Computed values

DFT-PBEsol run on Au2Ga2Sb (I4/mmm), wavelength: 633, thickness: 10 finished: color coordinate b* = 0.00, CIELAB chroma C*ab = 0.00, flat-surface absorptance averaged over the solar spectrum = 24 %, visible light transmittance of a film 10 nm thick = 17 %, spectral width of the hyperbolic region = 0.00 eV, polarization-dependent reflectance difference (633 nm) = 20 points
DFT-PBEsol run on UScC2 (R-3m), wavelength: 633, thickness: 10 finished: color coordinate b* = 3, CIELAB chroma C*ab = 3, flat-surface absorptance averaged over the solar spectrum = 54 %, visible light transmittance of a film 10 nm thick = 27 %, spectral width of the hyperbolic region = 0.00 eV, polarization-dependent reflectance difference (633 nm) = 14 points
DFT-PBEsol run on Li6Cd5 (Ibam), wavelength: 633, thickness: 10 finished: color coordinate b* = 4, CIELAB chroma C*ab = 4, flat-surface absorptance averaged over the solar spectrum = 21 %, visible light transmittance of a film 10 nm thick = 32 %, spectral width of the hyperbolic region = 0.00 eV, polarization-dependent reflectance difference (633 nm) = 11 points
DFT-r2SCAN run on SrIr2As2 (I4/mmm), wavelength: 633, thickness: 10 finished: color coordinate b* = 3, CIELAB chroma C*ab = 6, flat-surface absorptance averaged over the solar spectrum = 53 %, visible light transmittance of a film 10 nm thick = 36 %, spectral width of the hyperbolic region = 0.00 eV, polarization-dependent reflectance difference (633 nm) = 1 points
DFT-PBEsol run on MgIrSn (F-43m), wavelength: 633, thickness: 10 finished: color coordinate b* = 5, CIELAB chroma C*ab = 5, flat-surface absorptance averaged over the solar spectrum = 33 %, visible light transmittance of a film 10 nm thick = 33 %, spectral width of the hyperbolic region = 0.00 eV, polarization-dependent reflectance difference (633 nm) = 0 points
DFT-r2SCAN run on UB2C (R-3m), wavelength: 633, thickness: 10 finished: color coordinate b* = 3, CIELAB chroma C*ab = 3, flat-surface absorptance averaged over the solar spectrum = 50 %, visible light transmittance of a film 10 nm thick = 31 %, spectral width of the hyperbolic region = 0.00 eV, polarization-dependent reflectance difference (633 nm) = 9 points
DFT-PBEsol run on LuNiGa4 (Cmcm), wavelength: 633, thickness: 10 finished: color coordinate b* = 2, CIELAB chroma C*ab = 2, flat-surface absorptance averaged over the solar spectrum = 34 %, visible light transmittance of a film 10 nm thick = 14 %, spectral width of the hyperbolic region = 0.00 eV, polarization-dependent reflectance difference (633 nm) = 6 points
DFT-PBEsol run on Ti2AlC MAX phase (P63/mmc), wavelength: 800, thickness: 10 finished: color coordinate b* = -3, CIELAB chroma C*ab = 4, flat-surface absorptance averaged over the solar spectrum = 49 %, visible light transmittance of a film 10 nm thick = 27 %, spectral width of the hyperbolic region = 0.00 eV, polarization-dependent reflectance difference (800 nm) = 3 points
DFT-r2SCAN run on TcIr2 (Cmcm), wavelength: 633, thickness: 10 finished: color coordinate b* = -3, CIELAB chroma C*ab = 3, flat-surface absorptance averaged over the solar spectrum = 31 %, visible light transmittance of a film 10 nm thick = 9 %, spectral width of the hyperbolic region = 0.00 eV, polarization-dependent reflectance difference (633 nm) = 10 points
DFT-PBEsol run on LiMgHg5 (P4/mmm), wavelength: 250, thickness: 10 finished: color coordinate b* = 1, CIELAB chroma C*ab = 1, flat-surface absorptance averaged over the solar spectrum = 20 %, visible light transmittance of a film 10 nm thick = 22 %, spectral width of the hyperbolic region = 0.00 eV, polarization-dependent reflectance difference (250 nm) = 4 points
DFT-r2SCAN run on RbNb3S6 (P-3m1), wavelength: 555, thickness: 200 finished: color coordinate b* = -10, CIELAB chroma C*ab = 10, flat-surface absorptance averaged over the solar spectrum = 72 %, visible light transmittance of a film 200 nm thick = 11 %, spectral width of the hyperbolic region = 0.69 eV, polarization-dependent reflectance difference (555 nm) = 7 points
DFT-r2SCAN run on BiThN (P4/nmm), wavelength: 1064, thickness: 10 finished: color coordinate b* = 3, CIELAB chroma C*ab = 7, flat-surface absorptance averaged over the solar spectrum = 50 %, visible light transmittance of a film 10 nm thick = 33 %, spectral width of the hyperbolic region = 1.19 eV, polarization-dependent reflectance difference (1064 nm) = 57 points